DFT results

r2SCAN predicts that antimony at the germanium position (Sb_Ge) in tetragonal GeO2 (space group I-4) (1 of 12 replaced) has a net spin moment of the cell of 1 μB and a largest spin moment on one atom of 0.227 μB. LDA predicts that oxygen at the nitrogen position (O_N) in cubic Cr3NPd (space group Pm-3m) (doped with 25% oxygen) (remark: not the ground state; doubtful) has a density of states within about 0.4 eV of the Fermi level of 1.238 states/eV per atom. LDA predicts that orthorhombic HgTe2Zn (space group Pmn2_1) (remark: doubtful: it includes the strain energy of another functional's geometry) has a formation energy of -0.2 eV/atom. HSE06 gives monoclinic Ag2Mg3Y2 (space group C2/m) a calculated band gap of 0.0 eV. r2SCAN gives tin at the indium position (Sn_In) (5-fold site) in orthorhombic GeIn3O6 (space group Cmc2_1) (1 of 12 replaced) a density of states within about 0.4 eV of the Fermi level of 0.085 states/eV per atom. PBEsol gives the monoclinic Se3Tl2Zr (010) surface (space group P2_1/m) (8.0 Å thick) an electron affinity of 3.7 eV. HSE06 gives the tetragonal Au4Rh (100) surface (space group I4/m) (9.5 Å thick) a work function of 5.2 eV. HISS predicts that a (010) film of Cu5Sb (about 8 Å thick, with As for the outermost Sb) (remark: doubtful) has a density of states within about 0.2 eV of the Fermi level of 0.151 states/eV per atom.